Calculated properties

crystal	space group	theory	calculated bandgap [eV]
calcite LuBO3	R-3c	HSE06@PBE	7.15